Calculated properties

With r2SCAN+rVV10, we obtain for an unsupported 8-cation-layer Hf₀.₅Zr₀.₅O₂ (110) slab cleaved from the monoclinic P21/c phase (Hf and Zr in alternate planes, with 3 HF taken up on each face per 38 Å² cell) (remark: not checked against measurements; sensitive to the arrangement of H) a d_1,2 (cation layers numbered from the higher-E_vac surface) of 1.578 Å, a d_2,3 (cation layers numbered from the higher-E_vac surface) of 2.063 Å, a d_3,4 (cation layers numbered from the higher-E_vac surface) of 1.549 Å, a d_4,5 (cation layers numbered from the higher-E_vac surface) of 2.086 Å, a d_5,6 (cation layers numbered from the higher-E_vac surface) of 1.548 Å and a d_6,7 (cation layers numbered from the higher-E_vac surface) of 2.064 Å.
Calculations on a free-standing (111) film of 5 cation layers cut from cubic (fluorite, Fm-3m) CeO2 (with 3 HF taken up on each face per 51 Å² cell) with r2SCAN+rVV10 (remark: not checked against measurements) yield a cation-plane spacing d(1–2), numbered from the outermost plane, mean of top and bottom of 3.139 Å and a cation-plane spacing d(2–3), numbered from the outermost plane, mean of top and bottom of 3.135 Å.
With r2SCAN+rVV10, we obtain for a free-standing ZrO₂ slab (parent phase: non-polar orthorhombic Pbcn, orientation: (111), cation layers: 5) (indexed on a 5.0 × 5.6 × 5.2 Å cell, with 1 HF taken up on each face per 48 Å² cell) (remark: not checked against measurements; the Pbcn crystal isn't quite a minimum; it may have no barrier to the lower form; sensitive to the arrangement of H; only metastable) a d_1,2 (cation layers numbered from the higher-E_vac surface) of 2.851 Å, a d_2,3 (cation layers numbered from the higher-E_vac surface) of 2.903 Å, a d_3,4 (cation layers numbered from the higher-E_vac surface) of 2.963 Å and a d_4,5 (cation layers numbered from the higher-E_vac surface) of 3.077 Å.
With r2SCAN+rVV10, we obtain for a free-standing (11-20) film of 9 cation layers cut from hexagonal (P-3m1) La2O3 (indexed on a 3.9 × 3.9 × 6.1 Å cell, bare) (remark: not checked against measurements) a cation-plane spacing d(1–2), numbered from the outermost plane, mean of top and bottom of 1.860 Å, a cation-plane spacing d(2–3), numbered from the outermost plane, mean of top and bottom of 2.013 Å, a cation-plane spacing d(3–4), numbered from the outermost plane, mean of top and bottom of 1.958 Å and a cation-plane spacing d(4–5), numbered from the outermost plane, mean of top and bottom of 1.967 Å.